DFT results

Na4OI2 (I4/mmm), (001) surface, ending in I over Na by r2SCAN → direction-averaged surface stress (tensile positive) 0.3 N/m
Li9Al4Sn5 (P-3m1, No. 164), (10-10) slab, outermost layer Li3AlSn2, subsurface Li3Al2Sn by r2SCAN → direction-averaged surface stress (tensile positive) 0.9 N/m
BaMg4Si3 (P4/mmm, No. 123), (001) slab, outermost layer half a plane of Ba, subsurface Si by r2SCAN → direction-averaged surface stress (tensile positive) 1.1 N/m
CaPdSn2 (Cmcm, No. 63), (001) slab, outermost layer Sn, subsurface CaPd by r2SCAN → direction-averaged surface stress (tensile positive) 1.8 N/m
monoclinic wolframite-type copper tungstate, (100) slab, outermost layer half a plane of Cu, subsurface O by r2SCAN → direction-averaged surface stress (tensile positive) -2.0 N/m
L12 Fe3Ga (Pm-3m, No. 221), (111) slab, outermost layer Fe3Ga, subsurface Fe3Ga by r2SCAN → direction-averaged surface stress (tensile positive) 2.3 N/m
Y2In (P6_3/mmc, No. 194), (0001) slab, outermost layer Y, subsurface Y2In2 by r2SCAN → direction-averaged surface stress (tensile positive) 0.9 N/m
Y2AlSi2 (Immm, No. 71), (001) slab, outermost layer Y, subsurface AlSi2 by r2SCAN → direction-averaged surface stress (tensile positive) 1.7 N/m
LaIrPtAl2 (P4/nmm), (101) surface, ending in La over IrAl by r2SCAN → direction-averaged surface stress (tensile positive) 1.4 N/m
lead sesquioxide (R-3, No. 148), (01-18) slab, outermost layer Pb, subsurface half a plane of O, half a plane of O, Pb, half a plane of O, Pb, half a plane of O, Pb, 2 O and Pb by r2SCAN → direction-averaged surface stress (tensile positive) 0.0 N/m
MnP-type zirconium monotelluride (Pnma, No. 62), (100) slab, outermost layer Te, subsurface Zr by r2SCAN → direction-averaged surface stress (tensile positive) 0.2 N/m
Sr4Ca5 (I4/mmm, No. 139), (101) slab, outermost layer SrCa2, subsurface Sr2Ca by r2SCAN → direction-averaged surface stress (tensile positive) 0.1 N/m
DyCd3 (Cmcm, No. 63), (001) slab, outermost layer DyCd3, subsurface DyCd3 by r2SCAN → direction-averaged surface stress (tensile positive) 1.8 N/m
stannite CuZn2GaSe4 (I-42m), (001) surface, ending in half a plane of Zn over 2 Se by r2SCAN → direction-averaged surface stress (tensile positive) -0.1 N/m
ordered ScSe0.25S0.75 (Cmmm, No. 65), (201) slab, outermost layer Sc, subsurface Sc2SeS3 by r2SCAN → direction-averaged surface stress (tensile positive) 2.2 N/m
Ca4Pd4Si3 (C2/c, No. 15), (001) slab, outermost layer half a plane of Si, subsurface CaPd by r2SCAN → direction-averaged surface stress (tensile positive) 1.0 N/m